Calculated properties

According to r2SCAN+rVV10, the cubic strontium fluoride (111)/trigonal BaMg2Sb2 (0001) interface has a work of separation (WoS) of 0.659 J/m2, a shortest interatomic distance across the interface of 1.97 Å and an interface dipole Δ of -0.722 eV. At the r2SCAN+rVV10 level, P63/mmc Cr2AlC(0001) on Fm-3m CaO(100) (remark: this method failed a lab check: work of separation) shows a work of separation (WoS) of 1.14 J/m2. According to r2SCAN+rVV10, the tetragonal potassium tetrachloropalladate(II) (001)/rhombohedral iridium trifluoride (10-11) interface has a work of separation (WoS) of 0.879 J/m2, a shortest interatomic distance across the interface of 2.24 Å and an interface dipole Δ of -4.51 eV. At the r2SCAN+rVV10 level, the hexagonal boron nitride (0001)/trigonal lanthanum oxide (0001) interface shows a work of separation (WoS) of 0.511 J/m2, a shortest interatomic distance across the interface of 1.52 Å and an interface dipole Δ of 0.725 eV. According to r2SCAN+rVV10, the cubic potassium chloride (110)/monoclinic LSO (10-1) interface has a work of separation (WoS) of 0.539 J/m2, a shortest interatomic distance across the interface of 2.67 Å and an interface dipole Δ of -1.60 eV. At the r2SCAN+rVV10 level, the cubic Laves phase ScNi2 (100)/orthorhombic zinc silicon nitride (100) interface (remark: this method failed a lab check: work of separation) shows a work of separation (WoS) of 3.09 J/m2. At the r2SCAN+rVV10 level, Fm-3m Pt(110) on P41212 Ti5Si4(001), fit 3 shows a work of separation (WoS) of 5.66 J/m2, a shortest interatomic distance across the interface of 2.28 Å and a V_CPD of 1.01 eV. At the r2SCAN+rVV10 level, the hexagonal Ti2AlC (0001)/cubic indium arsenide (110) interface (remark: this method failed a lab check: work of separation) shows a work of separation (WoS) of 2.80 J/m2. According to r2SCAN+rVV10, the fcc copper (100)/cubic vanadium nitride (100) interface has a work of separation (WoS) of 1.86 J/m2, a shortest interatomic distance across the interface of 2.07 Å and a V_CPD of 0.896 eV. At the r2SCAN+rVV10 level, P63/mmc K3Sb(0001) on Fm-3m Xe(100) shows a work of separation (WoS) of 0.0967 J/m2, a shortest interatomic distance across the interface of 3.72 Å and an interface dipole Δ of 0.140 eV. At the r2SCAN+rVV10 level, the δ-ZnCl2 (010)/tetragonal copper gallium sulfide (110) interface shows a work of separation (WoS) of 0.661 J/m2, a shortest interatomic distance across the interface of 2.24 Å and an interface dipole Δ of 0.405 eV. According to r2SCAN+rVV10, P2/c YTaO4(001) on I41/amd LuPO4(110) has a work of separation (WoS) of 1.20 J/m2, a shortest interatomic distance across the interface of 2.17 Å and an interface dipole Δ of 0.185 eV. According to r2SCAN+rVV10, P63/mcm Sc5Si3(10-10) on P63/mmc Ti2AlN(0001), fit 2 has a work of separation (WoS) of 3.95 J/m2, a shortest interatomic distance across the interface of 2.52 Å and a V_CPD of -0.262 eV. At the r2SCAN+rVV10 level, Fm-3m Au(111) on Fm-3m Cu(111) shows a work of separation (WoS) of 2.87 J/m2, a shortest interatomic distance across the interface of 2.49 Å and a V_CPD of 0.344 eV. At the r2SCAN+rVV10 level, Fm-3m Pd(100) on Cmcm VB(010) shows a work of separation (WoS) of 5.15 J/m2, a shortest interatomic distance across the interface of 2.35 Å and a V_CPD of 1.27 eV. According to r2SCAN+rVV10, the cubic zirconium carbide (100)/hexagonal Nb2AlC (10-10) interface has a work of separation (WoS) of 1.67 J/m2, a shortest interatomic distance across the interface of 2.08 Å and a V_CPD of -0.0646 eV.